Calculated properties

* Rb2AgGdCl6 [No. 225]: r2SCAN+rVV10 effective density of states in the valence band at 300 K 3.5e+20 cm⁻³, splitting between the top valence band and the next same-spin band 0.00 eV, splitting between the highest spin-up and highest spin-down valence states 0.05 eV
* NiPtBi2 [P-3m1]: r2SCAN density of states at the Fermi level with spin-orbit coupling 0.54 per eV per atom
* Sr2AuO2Cl [No. 166]: r2SCAN shifted to the HSE06 gap threshold energy for direct absorption of 1 per micrometer 4.13 eV, calculated onset energy in excess of the band gap Eg 0.23 eV, threshold energy for direct absorption of 10 per micrometer 4.76 eV, linear absorption coefficient (direct transitions, 589 nm) 0.00 per μm, ideal solar cell efficiency η (thickness L = 0.5 μm, direct absorption) 0.0 %
* Mg3Zn5Ga2 [C2/c]: r2SCAN lightness (L*) 93, colour parameter a* 0.00, b* value 0.00, CIELAB chroma C* 0.00
* La2Os2Ge2C [C2/m]: r2SCAN worst-axis ρ0λ 39.4 ×10⁻¹⁶ Ω m²
* Ba6RhBi2 [No. 14]: r2SCAN+rVV10 number of 6p electrons per bismuth atom in filled states 4.9, occupied Bi 6p band center relative to the Fermi level -1.97 eV
* Ca2Rh3As2 [No. 12]: r2SCAN unscreened intraband plasma energy 3.25 eV, unscreened plasma energy (minimum over polarisation directions) 1.97 eV, lowest bulk plasmon energy 15.79 eV, −Re(ε)/Im(ε) at a wavelength of 633 nm 0.04, αs (opaque sample) 46 %, daylight transmittance of a 10 nm film 32 %
* Ba3Au2Zn3 [No. 63]: r2SCAN absorptive part of the interband relative permittivity at 3 eV 4.7, absorptive part of the interband relative permittivity at 5 eV 4.8
* Pb2RuO5 [No. 107]: HSE06 calculated lowest direct bandgap 2.17 eV, calculated Eg (with SOC) 2.05 eV, calculated smallest same-k valence-to-conduction gap with SOC 2.07 eV
* RbNa2TlBr6 [No. 146]: r2SCAN + spin-orbit coupling VB spin splitting 33 meV, valence-band spin-splitting strength αv 0.13 eV Å, spin splitting of the conduction band 0.00 meV, k-linear conduction-band spin-splitting coefficient 0.06 eV Å
* Sc5Te [Cm]: r2SCAN elastic constant C44 24.8 GPa, elastic constant C55 29.4 GPa, elastic constant C66 34.5 GPa, elastic constant C15 -4.5 GPa, elastic constant C25 3.7 GPa, elastic constant C35 -3.2 GPa
* SrPt3As [No. 99]: r2SCAN unscreened intraband plasma energy 4.67 eV, unscreened plasma energy (minimum over polarisation directions) 4.12 eV, lowest bulk plasmon energy 13.95 eV, −Re(ε)/Im(ε) at a wavelength of 633 nm 0.33, αs (opaque sample) 39 %, daylight transmittance of a 10 nm film 26 %